ZrSi2 in Cmcm, (010) surface / RPA, on RPBE's structures / adsorption energy of CO in the RPA: -0.56 eV
Ag2HgSnTe4 in I-42m, #121, (001) surface plane / the study of adsorption in HSE06 (starting from r2SCAN+rVV10's structures) / adsorption energy of CO by HSE06: -0.03 eV
La2(CN2)3 in C2/m, #12 / r2SCAN+rVV10 / shear modulus: 29 GPa / Young's modulus: 80 GPa
TmCo2Ge2 in I4/mmm, #139, (103) surface plane / DFT (r2SCAN) / surface energy: 1.29 J/m²
Mn5Co4Al9 in C2/m, #12 / DFT (r2SCAN) / density: 5.53 g/cm³ / cohesive energy: 4.13 eV/atom / states at Fermi level: 0.347 per eV per atom
hexagonal BaFeO3, (20-21) surface plane / DFT (r2SCAN) / surface energy: 1.07 J/m²
ScV3O9 in C2/c, #15 / DFT (r2SCAN) / density: 2.66 g/cm³ / energy above competing phases: -3 meV/atom / cohesive energy: 6.14 eV/atom
Ba3Sc2O6 in I4/mmm, #139 / an optimally tuned hybrid (PBE-based) / tuned share of exact exchange at short range: 24.2 % / spread of the Wannier function that it's tuned on: 1.53 Å²
Sr2GaPbN in P21/m / DFT (r2SCAN) / bulk modulus: 44 GPa
Zr3Te2 in I4/mmm, #139 / r2SCAN+rVV10 / exfoliation energy: 27.8 meV/Å²
Ag2BeSnS4 in I-42m, #121 / hybrid DFT (HSE06) / calculated least direct gap: 1.46 eV / calculated band gap with spin-orbit coupling: 1.45 eV
CsErZnTe3 in Cmcm, #63 / hybrid DFT (HSE06) (remark: 4f levels left out) / calculated band gap: 2.16 eV [lab value: band gap 2.12 eV (approximate value)]